First-principles data

| compound | case | method | remark | result |
|---|---|---|---|---|
| reduced-density amorphous InGaZnO4 (ρ = 5.53 g cm⁻³) | Zn atom (bonded to 5 O; 3.76 Å from the defect) at an O vacancy holding one H (charge -1; as H on metal; the missing O was bonded to 3 In and 1 Ga; nearest metals Ga at 2.0 Å, In at 2.2 Å, In at 2.3 Å, In at 2.7 Å and In at 3.0 Å) | DFT-r2SCAN | not checked against measurements; a learned potential made the glass; metals trap two of the electrons, and in HSE06 such forms are almost never as stable as charge +1; without the cell's charged background, about 0.2 eV higher per unit of positive charge; with the core hole its sign may differ | initial-state chemical shift of the Zn 1s binding energy from its mean in the defect-free film -0.25 eV; Zn 1s BE shift (initial state only, same atom, defective minus pristine) -0.08 eV |
| amorphous In-Ga-Zn oxide (In:Ga:Zn = 2:1:2) | Zn atom (bonded to 4 O; to 5 O without the defect; 3.85 Å from the defect) at an O vacancy holding one H (charge -1; as H on metal; the missing O was bonded to 2 In and 2 Zn; nearest metals In at 2.2 Å, In at 2.2 Å, Zn at 2.5 Å, Zn at 2.9 Å and Zn at 3.0 Å) | DFT-r2SCAN | not checked against measurements; a learned potential made the glass; it may ionize in a larger cell; metals trap two of the electrons, and in HSE06 such forms are almost never as stable as charge +1; includes a lasting rearrangement of the glass; without the cell's charged background, about 0.2 eV higher per unit of positive charge; with the core hole its sign may differ | initial-state chemical shift of the Zn 1s binding energy from its mean in the defect-free film 0.48 eV; Zn 1s BE shift (initial state only, same atom, defective minus pristine) 0.23 eV |
| non-crystalline In–Ga–Zn oxide with [In]:[Ga]:[Zn] = 10:1:1 | Zn atom (neighbours O at 1.99, 2.02, 2.06, 2.08 and 2.09 Å; nearest metal In at 2.92 Å), defect-free, quenched sample 4 | DFT-r2SCAN | not checked against measurements; a learned potential made the glass | initial-state chemical shift of the Zn 1s binding energy from its mean in the defect-free film -0.20 eV |
| non-crystalline In–Ga–Zn oxide with [In]:[Ga]:[Zn] = 5:1:3 | Zn atom (bonded to 4 O; 2.45 Å from the defect) at interstitial H (charge -1; as a hydroxyl; nearest metals Zn at 2.4 Å, Zn at 2.5 Å, In at 2.5 Å, In at 2.9 Å and In at 3.3 Å) | DFT-r2SCAN | not checked against measurements; a learned potential made the glass; it may ionize in a larger cell; metals trap two of the electrons, and in HSE06 such forms are almost never as stable as charge +1; includes a lasting rearrangement of the glass; without the cell's charged background, about 0.2 eV higher per unit of positive charge; with the core hole its sign may differ | initial-state chemical shift of the Zn 1s binding energy from its mean in the defect-free film 0.36 eV; Zn 1s BE shift (initial state only, same atom, defective minus pristine) 0.14 eV |
| amorphous indium-zinc oxide (1:3 In:Zn) | Zn atom (neighbours O at 1.94, 1.97, 1.99 and 2.09 Å; nearest metal Zn at 2.94 Å; 2.28 Å from the defect) at interstitial H (charge +1; as a hydroxyl; nearest metals Zn at 2.3 Å, Zn at 2.3 Å, Zn at 2.5 Å, Zn at 2.5 Å and In at 2.6 Å) | DFT-r2SCAN | not checked against measurements; a learned potential made the glass; without the cell's charged background, about 0.2 eV higher per unit of positive charge; with the core hole its sign may differ | initial-state chemical shift of the Zn 1s binding energy from its mean in the defect-free film 0.21 eV; Zn 1s BE shift (initial state only, same atom, defective minus pristine) 0.35 eV |
| amorphous indium-zinc oxide (1:1 In:Zn) | Zn atom (bonded to 4 O; 2.55 Å from the defect) at interstitial H (charge -1; as H on metal; nearest metals Zn at 1.7 Å, In at 1.9 Å, Zn at 2.5 Å, Zn at 3.2 Å and In at 3.3 Å) | DFT-r2SCAN | not checked against measurements; a learned potential made the glass; usually not the lowest form at this charge; without the cell's charged background, about 0.2 eV higher per unit of positive charge; with the core hole its sign may differ | initial-state chemical shift of the Zn 1s binding energy from its mean in the defect-free film -0.16 eV; Zn 1s BE shift (initial state only, same atom, defective minus pristine) 0.00 eV |
| non-crystalline In–Ga–Zn oxide with [In]:[Ga]:[Zn] = 1:1:4 | Zn atom (bonded to 4 O; 3.97 Å from the defect) at an O vacancy holding one H (charge -1; as H on metal; the missing O was bonded to 1 In, 1 Ga and 2 Zn; nearest metals Zn at 1.6 Å, In at 1.6 Å, Zn at 2.1 Å, Zn at 2.4 Å and Ga at 2.9 Å) | DFT-r2SCAN | not checked against measurements; a learned potential made the glass; it may ionize in a larger cell; metals trap two of the electrons, and in HSE06 such forms are almost never as stable as charge +1; without the cell's charged background, about 0.2 eV higher per unit of positive charge; with the core hole its sign may differ | initial-state chemical shift of the Zn 1s binding energy from its mean in the defect-free film 0.16 eV; Zn 1s BE shift (initial state only, same atom, defective minus pristine) 0.01 eV |
| non-crystalline In–Ga–Zn oxide with [In]:[Ga]:[Zn] = 1:3:6 | Zn atom (bonded to 4 O; 3.11 Å from the defect) at interstitial H (charge -1; as H on metal; nearest metals Zn at 1.6 Å, Zn at 1.6 Å, In at 2.7 Å, Zn at 3.1 Å and Zn at 3.2 Å) | DFT-r2SCAN | not checked against measurements; a learned potential made the glass; usually not the lowest form at this charge; includes a lasting rearrangement of the glass; without the cell's charged background, about 0.2 eV higher per unit of positive charge; with the core hole its sign may differ | initial-state chemical shift of the Zn 1s binding energy from its mean in the defect-free film -0.02 eV; Zn 1s BE shift (initial state only, same atom, defective minus pristine) 0.05 eV |
| non-crystalline In–Ga–Zn oxide with [In]:[Ga]:[Zn] = 4:2:3 | Zn atom (bonded to 3 O and 1 H; to 4 O without the defect; 2.13 Å from the defect) at an O vacancy holding one H (charge -1; as H on metal; the missing O was bonded to 1 In, 1 Ga and 1 Zn; nearest metals Zn at 1.8 Å, In at 1.8 Å, In at 2.8 Å, In at 2.9 Å and Ga at 3.1 Å) | DFT-r2SCAN | not checked against measurements; a learned potential made the glass; metals trap two of the electrons, and in HSE06 such forms are almost never as stable as charge +1; without the cell's charged background, about 0.2 eV higher per unit of positive charge; with the core hole its sign may differ | initial-state chemical shift of the Zn 1s binding energy from its mean in the defect-free film 0.48 eV; Zn 1s BE shift (initial state only, same atom, defective minus pristine) 0.52 eV |
| amorphous indium-zinc oxide (1:5 In:Zn) | Zn atom (bonded to 4 O; to 5 O without the defect; 3.95 Å from the defect) at an O vacancy (charge +2; the missing O was bonded to 2 In and 2 Zn; nearest metals In at 1.8 Å, Zn at 2.2 Å, Zn at 2.5 Å, In at 2.9 Å and Zn at 3.2 Å) | DFT-r2SCAN | not checked against measurements; a learned potential made the glass; without the cell's charged background, about 0.2 eV higher per unit of positive charge; with the core hole its sign may differ | initial-state chemical shift of the Zn 1s binding energy from its mean in the defect-free film -0.23 eV; Zn 1s BE shift (initial state only, same atom, defective minus pristine) 0.11 eV |
| amorphous gallium-zinc oxide (5:1 Ga:Zn) | Zn atom (bonded to 5 O; 3.85 Å from the defect) at an O vacancy (charge +2; the missing O was bonded to 3 Ga; nearest metals Ga at 2.3 Å, Ga at 2.3 Å, Ga at 2.6 Å, Ga at 2.8 Å and Ga at 3.5 Å) | DFT-r2SCAN | not checked against measurements; a learned potential made the glass; without the cell's charged background, about 0.2 eV higher per unit of positive charge; with the core hole its sign may differ | initial-state chemical shift of the Zn 1s binding energy from its mean in the defect-free film -0.78 eV; Zn 1s BE shift (initial state only, same atom, defective minus pristine) -0.33 eV |
| amorphous gallium-zinc oxide (1:5 Ga:Zn) | Zn atom (with a share of the trapped electrons; neighbours O at 1.99, 2.00 and 2.12 Å; nearest metal Zn at 2.46 Å; 1.77 Å from the defect) at an O vacancy holding one H (charge -1; as H on metal; the missing O was bonded to 4 Zn; nearest metals Zn at 1.4 Å, Zn at 1.6 Å, Zn at 1.8 Å, Zn at 2.2 Å and Zn at 3.6 Å) | DFT-r2SCAN | not checked against measurements; a learned potential made the glass; metals trap two of the electrons, and in HSE06 such forms are almost never as stable as charge +1; without the cell's charged background, about 0.2 eV higher per unit of positive charge; with the core hole its sign may differ | initial-state chemical shift of the Zn 1s binding energy from its mean in the defect-free film 0.86 eV; Zn 1s BE shift (initial state only, same atom, defective minus pristine) 0.60 eV |